Simulation summary

Calculations on (cyclopentadienyl)tris(dimethylamido)hafnium adsorbed on Si(100)-2×1:Cl, with a single Cl on every dimer atom (1.18 nm² surface unit cell) with HSE06-D3(BJ)//r2SCAN+rVV10 (remark: not checked against measurements; an electron probably moves on adsorption) yield a molecular adsorption energy (negative if bound) of -0.67 eV.